When the H3PO4-promoted aqueous hydrolysis of the Si-Si bond of SiH2(SiH3)-SiH3 (Si cluster model) (reactants plus 3 explicit H2O, etchant conc. 1 M, direct non-adduct route) is calculated with ωB97M-V/SMD//B3LYP-D4 (remark: this method missed its lab check), the relative electronic energy of the pre-reactive complex (separated reactants set to zero) is -26.1 kJ/mol, the electronic energy of the transition state relative to the separated reactants (Si-O forms, Si-Si breaks and 3 H transfers) is 92.8 kJ/mol and the ΔEel(separated reactants → product complex) is -79.7 kJ/mol.
When gaseous Ir(Me-amd)(C2H4)2⁻ (doublet, anion of: (N,N'-dimethylacetamidinato)bis(ethylene)iridium) is calculated with ωB97X-D3(BJ), the distance from the Ir centre to the nearest ligand N atom is 2.165 Å, the maximum centre-to-ligand Ir–N distance is 2.397 Å, the distance from the Ir centre to the nearest ligand C atom is 2.077 Å, the maximum centre-to-ligand Ir–C distance is 2.108 Å, the C2H4-Ir-C2H4 angle is 135 degrees and the smallest C2H4-Ir-N angle is 100 degrees.
When the reaction Si-H* + HfCpCl3 → Si-HfCl3* + CpH (HfCpCl3 = trichloro(cyclopentadienyl)hafnium) on Si(100)-(2×1), with one H on each dimer atom (1.18 nm² cell) is calculated with r2SCAN+rVV10, the d(Hf–Si) of the new bond in the product is 2.65 Å.
When the reaction N-H* + Si2H6 → N-SiH3* + SiH4 on amorphous Si2N2O with 1.7 NH2, 3.4 OH and 3.4 NH per nm² (1.18 nm² cell) is calculated with optB88-vdW//r2SCAN+rVV10 (remark: r2SCAN+rVV10 missed its lab check on barriers; its edge-sharing tetrahedra may be unusually reactive; one patch of a glass that a learned potential made; the slab has a lower form), the activation barrier relative to the adsorbed state is 1.73 eV and the apparent barrier (transition state vs. separated reactants) is 1.16 eV.
We ran DD-RSH-CAM on a titanium-for-yttrium substitution in YAl3N4 in Cm (chemically ordered alloy) (remark: a further charge may be stable; this method missed its lab check) and found that its upper limit of the stable charge-state range is 1 e and its lowest value of q among the stable charge states is 0.00 e.
We ran PBEsol in Quantum ESPRESSO on r2SCAN+rVV10 geometries on a freestanding (110)-oriented tetragonal ZrO2 (P42/nmc) thin film with a thickness of 6 cation layers (hkl for a 3.6 × 3.6 × 5.2 Å cell, ε_biax = +3%, bare, symmetry enforced) (remark: not checked against measurements; keeps its phase only while its symmetry is held) and found that its surface energy σ (mean of both faces, relative to the equally strained crystal) is 2.01 J/m².
When CaCu2Ge2 in I4/mmm is calculated with DFT-PBEsol, the cell parameter a is 4.0915 Å and the c-axis length is 10.1002 Å. Measurements on CaCu2Ge2 (I4/mmm) find a = 4.139, c = 10.232 Å (ThCr2Si2 type).
When Cr substitutional at the Hf site of freestanding single-layer 1T-HfS2 is calculated with r2SCAN+rVV10 with spin–orbit coupling (remark: such values missed their lab check), the (-/+) transition level above the valence band is -0.21 eV, the (-/+) transition level below the conduction band is 1.77 eV and the (+1/-1) charge transition level relative to the vacuum level is -6.85 eV.